DFT results

Q: What does r²SCAN give for MgAlPS [Pca21]?
A: The volumetric mass density is 2.19 g/cc, the energy relative to competing phases is 65 meV atom⁻¹ and the cohesive energy of the solid is 4.06 eV atom⁻¹.

Q: What does r2SCAN+rVV10 give for scandium indium oxide (Sc3InO6) [R3]?
A: The formation enthalpy is -3.37 eV atom⁻¹.

Task: estimate the r²SCAN result for LaGeAsO6 [P312].
Answer: volume 12.3 Å³/atom

Task: estimate the r²SCAN result for potassium mercury arsenide (KHgAs) [P63/mmc].
Answer: G-modulus 18 GPa and Young's modulus E 45 GPa

Task: estimate the r²SCAN result for YP3O9 [P-6c2].
Answer: formation enthalpy -2.71 eV atom⁻¹

Task: estimate the GGA-PBE result for Tm2Sc3S5 [R-3m].
Answer: bulk modulus B0 100 GPa

Q: What does GGA-PBE give for perovskite CeFeO3?
A: The volumetric mass density is 6.76 g/cc, the energy relative to competing phases is 91 meV atom⁻¹ and the cohesive energy of the solid is 6.14 eV atom⁻¹.
As measured, it has a density of 6.827 g/cm³ (perovskite, from unit-cell volume).

Task: estimate the r2SCAN+rVV10 result for hafnium telluride (HfTe) [R-3m].
Answer: volume 26.8 Å³/atom